{"compound": "Al2S2Se", "space_group": "I41md", "method": "LDA", "hole conductivity effective mass (directional harmonic mean) [mₑ]": 1.760, "G_H [GPa]": 20.45, "VRH Young's modulus [GPa]": 50.31, "c11 [GPa]": 74.74, "c12 [GPa]": 11.61, "c13 [GPa]": 14.58}
{"compound": "ordered Hf0.5Zr0.5GeO4", "space_group": "Cmmm", "method": "r²SCAN+SOC", "hole conductivity effective mass (directional harmonic mean) [mₑ]": 1.722}